Calculated properties

orthorhombic InZnSrGe2 (space group Imm2, orthorhombic) / N12 / ΔHf -0.22 eV per atom
tetragonal ZnMn2Sc3 (space group P4/mmm, tetragonal) / r2SCAN (remark: doubtful) / ΔHf -0.20 eV per atom
Be2Si2PAs3 (space group C2) / r2SCAN+D4 / ΔHf -0.34 eV per atom
tetragonal Al4AgSi (space group P4/mmm, tetragonal) / PBEsol / ΔHf 0.03 eV per atom
monoclinic SnZn2SeS3 (space group Cm, monoclinic) / PET-OMat-S (machine-learned potential) / ΔHf -0.58 eV per atom
rhombohedral Al3IrHf2 (space group R-3m, rhombohedral) / OFR2 / ΔHf -0.74 eV per atom
trigonal AsSeI (space group P3m1, trigonal) / HSE06+D3(BJ) (remark: doubtful: it includes the strain energy of another functional's geometry) / ΔHf -0.27 eV per atom
orthorhombic Ga2AlRh3Ir3Sc3 (space group Imm2, orthorhombic) / AM05 (remark: doubtful: it includes the strain energy of another functional's geometry) / ΔHf -0.92 eV per atom